| formula | space group | case | method | remark | result |
|---|---|---|---|---|---|
| a-In-Zn-O (cation ratio In:Zn = 1:3) | - | Zn atom (bonded to 3 O at 1.85 to 1.91 Å), defect-free quenched configuration #6 | HSE06 on r2SCAN geometries | such values missed their lab check; a learned potential made the glass | ⁶⁷Zn NMR quadrupolar coupling parameter C_Q 55.5 MHz |
| In-Ga-Zn oxide (amorphous, 2:3:1 metal atomic ratio) | - | In atom (bonded to 6 O at 2.14 to 2.45 Å), defect-free quenched configuration #8 | r2SCAN | such values missed their lab check, which had only other elements; a learned potential made the glass | indium-115 quadrupolar coupling C_Q 210 MHz; asymmetry parameter η of the electric field gradient tensor 0.66 |
| NbC | Fm-3m | Ga on Nb's site | optB86b-vdW on r2SCAN geometries | not checked against measurements | Ga impurity formation energy, referenced to bulk Ga and bulk Nb 4.04 eV |
| tetragonal BaTiO3 | - | Pd-on-Ti substitution (Pd_Ti) | HSE06 | the perfect host is probably unstable at 0 K; a charge may not be stable | zero-phonon line for hole capture in charge state -2 1.71 eV; lattice relaxation energy for hole capture by the -2 charge state 1.05 eV; avg. phonon energy (h⁺ capture at q = -2) 76 meV; lower-bound Huang-Rhys factor for capture of a hole by the defect with charge -2 13.8; classical barrier height E_b for nonradiative h⁺ capture at q = -2 0.10 eV |
| α-SnO | P4/nmm | N on O's site next to a vacancy of O, charge +1, atom: N with 4 Sn at 2.15 to 2.24 Å, part of the defect | r2SCAN ΔSCF | such values missed their lab check | ΔE_B(N 1s) relative to N_O (q = -1) 0.62 eV; initial-state contribution to the N 1s core-level shift relative to substitutional N on the O site in charge state -1 0.74 eV; N 1s XPS shift due to final-state effects (referenced to nitrogen substituting for oxygen in the -1 charge state) -0.12 eV |
| cubic ZnS (F-43m) containing 1.6×10²¹ cm⁻³ substitutional Ga on Zn sites (6.25% site fraction) | - | neutral dopants arranged periodically, fixed undoped r2SCAN cell, without spin-orbit interaction | r2SCAN | not checked against measurements; its carriers are neither clearly free nor bound; the conduction band edge is ill-defined | majority-spin energy shift due to doping of the lowest-lying state of the split conduction band bottom -0.547 eV; fraction of the majority-spin conduction-band-edge spectral weight in the lowest of its split levels 64 %; shift ΔE of the second-lowest CBM-derived majority-spin level upon doping 0.570 eV; spectral weight of the second-lowest CBM-derived level (majority spin) 35 % |
| monoclinic HfO2 | P21/c | Sn on Hf's site next to Y on Hf's site, charge 0, spin 1/2, about C1 symmetry, nucleus: Y with 7 O at 2.15 to 2.39 Å, part of the defect, 4.5 Å from the atom with the most spin | DD-PBE0 on HSE06 geometries | - | net spin within the atom's Voronoi cell 0.009 electrons |
| reaction Co(Me-amd)2(g) + 1/2 CH3OH(g) → Co(s) + 4 HCN(g) + 1/2 CO(g) + 4 CH4(g) | - | Me-amd: N,N'-dimethylacetamidinate | optB88-vdW//rev-vdW-DF2 | this method missed its lab check, putting depositions too far uphill | electronic energy of reaction 2.76 eV; reaction free energy ΔG(T = 200 °C, p_i = 1 bar for each gas) -2.62 eV; reaction free energy ΔG(T = 300 °C, p_i = 1 bar for each gas) -3.60 eV; reaction free energy ΔG(T = 400 °C, p_i = 1 bar for each gas) -4.58 eV |
| In-Ga-Zn oxide (amorphous, 3:2:1 metal atomic ratio) | - | O atom (bonded to 1 In and 2 Ga at 1.89 to 2.18 Å), defect-free quenched configuration #6 | r2SCAN | such values missed their lab check; a learned potential made the glass | ¹⁷O quadrupole coupling constant (C_Q) 4.38 MHz; asymmetry parameter η of the electric field gradient tensor 0.38 |
| Zn interstitial in a-SrTiO3 | - | averaged over the lowest-energy site in each cell | r2SCAN | not checked against measurements; a learned potential made the glass; a charge between them is left out, as it didn't stay on the guest | (2+/0) defect level above the top of the valence band 3.06 eV |
| In-Ga-Zn oxide (amorphous, 1:4:1 metal atomic ratio) | - | Ga atom (bonded to 4 O at 1.83 to 1.89 Å) (the lower in coupling of 2 such), defect-free quenched configuration #4 | HSE06 on r2SCAN geometries | such values missed their lab check; a learned potential made the glass | quadrupole interaction constant C_Q of the ⁷¹Ga nucleus 12.4 MHz |
| AuAl2 | Fm-3m | O at a vacancy of Au near Au on Al's site | r2SCAN | - | Δr(O, nearest ideal Au site) 1.39 angstrom |
| amorphous In-Ga-Zn oxide (In:Ga:Zn = 2:1:3) | - | In atom (bonded to 5 O; to 6 O without the defect; 2.49 Å from the defect) at an O vacancy holding two H (charge +2; as one H on metal and a hydroxyl; the missing O was bonded to 4 In; nearest metals In at 2.2 Å, In at 2.2 Å, In at 2.5 Å, Zn at 3.0 Å and In at 3.1 Å) | r2SCAN | such values missed their lab check, which had only other elements; a learned potential made the glass; includes a lasting rearrangement of the glass | indium-115 quadrupolar coupling C_Q 269 MHz; asymmetry parameter η of the electric field gradient tensor 0.89 |
| Al(CH3)2Cl on the θ-CuAl2(101) surface terminated by Al and Cu | - | - | rev-vdW-DF2 | this method missed its lab check | adsorption energy ΔE_ads (exothermic negative) -1.25 eV; formation energy relative to Al(s), CH4(g), HCl(g) and H2(g) -1.10 eV |
| held-flat layered hexagonal Al0.75Sc0.25N with 6.25% O substituting on the anion sublattice and 2.08% charge-compensating vacancies on the cation sublattice | - | lattice-matched in plane to wurtzite (0001), biaxially strained by -1%, one SQS supercell (Al35Sc12N45O3) | r2SCAN | not checked against measurements | energy difference from the wurtzite film, E − E_film(wurtzite) 359.7 meV per formula unit |
| GaN(0001) with an overlayer of Al2O3 | - | O atom (bonded to 1 H at 0.98 Å, 2 Al at 1.97 to 2.08 Å and 1 Ga at 1.98 Å; bonded to the added H; 0.8 Å into the amorphous Al2O3 from the interface at the Ga face (0001) of GaN) at an O vacancy with added 2 H (charge +2; 0.9 Å into the amorphous Al2O3 from the interface at the Ga face (0001) of GaN) in a stack | PBEsol ΔSCF on HSE06 geometries | atoms' shifts narrowly missed their lab check; one small model of the interface; the glass has partly ordered | O 1s chemical shift relative to the same atom in the absence of the defect 3.17 eV; O 1s core-level shift in the initial-state approximation, with respect to the same atom in the absence of the defect 2.91 eV; final-state term of ΔE_B(O 1s) relative to the same atom in the defect-free model 0.26 eV |
| rutile TiO2 | P42/mnm | Hg on Ti's site, net spin 0 μB at charge 0 and 1 μB at charge -1, in a metastable form at charge 0 | HSE06 | one charge is never the lowest (negative U); depends on the cell's size; such values missed their lab check | free-to-bound emission linewidth at 0 K (electron capture in charge state 0) 0.60 eV |
| AlH3(N(CH3)3) adsorbed on Al-terminated RuAl(100) precovered with 5.6 Cl per nm² | - | 1.07 nm² cell | rev-vdW-DF2 | the search may have missed a lower arrangement of the layer | nearest-neighbour distance from adsorbate Al to surface Al 2.75 angstrom; smallest bond length between Al of the adsorbate and Ru of the surface 3.16 angstrom; smallest bond length between H of the adsorbate and Al of the surface 1.70 angstrom; d_Al–N of the adsorbed species 2.08 angstrom; d_C–N of the adsorbed species 1.49 angstrom; length of the longest Al-H bond within the adsorbed species 1.75 angstrom |
| wurtzite AlN | - | Li-H pair (Li_Al–H_i), charge 0, spin 1/2, about Cs symmetry, nucleus: Al with 4 N at 1.88 to 1.90 Å, 4.63 Å from the atom with the most spin, mean of 2 alike | DD-PBE0 on HSE06 geometries | the isotropic part lacks core polarization | isotropic hyperfine parameter a for ²⁷Al -0.03 MHz; axial part b of the aluminum-27 hyperfine interaction (A∥ = A_iso + 2b) 1.22 MHz |
| alpha-GaN | - | B-Cd pair (B_Ga–Cd_Ga), charge 0, spin 1/2, about C1 symmetry, nucleus: Ga with 4 N at 1.93 to 2.00 Å, 4.39 Å from the atom with the most spin | r2SCAN on HSE06 geometries | the isotropic part lacks core polarization; in a test radical the isotropic part was over 25% off the all-electron value | isotropic hyperfine parameter a(⁶⁹Ga) 2.36 MHz; b(⁶⁹Ga) (axial hf term, A∥ = a + 2b) 6.80 MHz |
| Hf interstitial in a-Ta50C25N25 | - | optimized from starting points in the largest free-volume pockets, avg. over sites | r2SCAN | this method missed its lab check; a learned potential made the glass; some hops end in hardly any well; single hops understate the barrier to diffusion | minimum single-hop barrier 2.59 eV; E_sol(TS) of the lowest-barrier hop, ref. bulk Hf 1.57 eV |
| amorphous In-Ga-Zn oxide (In:Ga:Zn = 2:1:1) | - | O atom (neighbours Ga at 1.83 Å (which has 4 O), Ga at 1.91 Å (5 O), In at 2.07 Å (6 O)), defect-free, quenched sample 6, 1 eV broadening, energy scale calibrated to ZnO's measured peak | r2SCAN with a full core hole | not checked against measurements; a learned potential made the glass | X-ray absorption cross-section σ at O K-edge peak 1 of 3 1.51 Mb; O K-edge XANES peak height (absolute cross section, 2nd of 3 peaks) 0.66 Mb; absolute height of the 3rd of 3 oxygen K-edge absorption peaks 0.70 Mb |
| SiHCl3(ads) → SiCl3(ads) + H(ads) on the Cu(111) surface | - | - | RPBE//rev-vdW-DF2 | the reactant is unbound in this method, so this means little | activation barrier relative to the adsorbed reactant 0.51 eV |
| bare β-Si3N4(0001) | - | Ta atom (bonded to 4 N and H, and to N of the surface) of intact adsorbed Ta(NtBu)(NEt2)3, coverage 0.67 per nm² | r2SCAN ΔSCF on r2SCAN+rVV10 geometries | not checked against measurements; the surface is metastable, as it has a lower form; less sure for a transition metal in a compound | core-level Ta 4f7/2 binding-energy shift (relative to Ta bonded to 4 N in gaseous Ta(NtBu)(NEt2)3) 1.80 eV; initial-state part of the Ta 4f7/2 shift (relative to Ta bonded to 4 N in gaseous Ta(NtBu)(NEt2)3) 2.83 eV; final-state (screening) part of the Ta 4f7/2 shift (relative to Ta bonded to 4 N in gaseous Ta(NtBu)(NEt2)3) -1.03 eV |
| h-BN | - | C-Mg pair (C_N–Mg_B), at the measured lattice, charge 0, atom: B with 2 N at 1.42 to 1.47 Å and 1 C at 1.47 Å, 1.5 Å from the defect | HSE06 ΔSCF on r2SCAN geometries | such values missed their lab check, which had only other elements | ΔE_B(B 1s) relative to the perfect crystal -0.90 eV |
| TaSi2 | P6222 | free-standing 2.4 nm thick (0001) film, 11 atomic layers | RPBE on rescaled r2SCAN geometries | this method missed its lab check on elements' work functions | work function Φ 4.10 eV |
| the transition state of the gas-phase protolysis Ta(CH3)3Cl2 + CH3OH → Ta(CH3O)(CH3)2Cl2 + CH4 | - | singlet path | ωB97X-D3(BJ) | - | modulus of the imaginary frequency ω‡ 1226 cm^-1; length of the additional Ta-H bond between the two reactants 2.09 angstrom; MBO(Ta–H) for the additional bond between reactants 1 and 2 0.14; Hirshfeld charge of the first reactant fragment -0.08 e |
| INT2 for Ge–Si bond cleavage in Ge(SiH3)(OH)2-SiH3 (SiGe cluster model) by aqueous OH⁻ | - | no further explicit waters, etchant at 1 mol/L, associative path; at this point: with the bond broken and a new group on the center | ωB97M-V/SMD//B3LYP-D4 | - | IAO charge on the central Ge atom 1.32 e; IAO charge on the leaving Si -0.29 e |
| a-In-Zn-O (cation ratio In:Zn = 1:5) | - | O atom (bonded to 4 Zn at 1.96 to 2.16 Å), defect-free quenched configuration #4 | HSE06 on r2SCAN geometries | such values missed their lab check; a learned potential made the glass | ¹⁷O quadrupole coupling constant (C_Q) 2.39 MHz |
| In-Ga-Zn oxide (amorphous, 1:3:6 metal atomic ratio) | - | O atom (neighbours Zn at 1.92 Å (which has 4 O), Zn at 1.92 Å (4 O), Zn at 1.96 Å (4 O), In at 2.15 Å (6 O); 2.64 Å from the defect) at an O vacancy (charge +2; the missing O was bonded to 1 Ga and 2 Zn; nearest metals Zn at 2.3 Å, Zn at 2.4 Å, Ga at 2.5 Å, Zn at 2.9 Å and Ga at 3.0 Å) | LAK on r2SCAN geometries | such values missed their lab check; a learned potential made the glass | ¹⁷O quadrupole coupling constant (C_Q) 1.82 MHz; asymmetry parameter η of the electric field gradient tensor 0.34 |
| 4H-SiC | P63mc | Si on C's site next to interstitial F, on the hexagonal site of C, net spin 0 μB at charge +1 and 1 μB at charge 0, in a metastable form at charge +1 | DD-r2SCAN | one charge is never the lowest (negative U); such values missed their lab check | E_opt (vertical), electron photoionization to the conduction band from charge 0 3.06 eV; E_em for hole capture at q = 0 (vertical, if radiative) 0.44 eV |
| SnS-type monolayer PbSnS2 with Sn and S in the upper half and Pb and S in the lower half | - | coherent reversal path at constant lattice, transition-state structure | r2SCAN+rVV10 | not checked against measurements | shortest Pb–S bond length for 5-coordinate Pb 2.63 angstrom; d_max(Pb–S) for 5-coordinated Pb 3.03 angstrom; shortest Sn–S bond length for 5-coordinate Sn 2.57 angstrom; d_max(Sn–S) for 5-coordinated Sn 3.17 angstrom |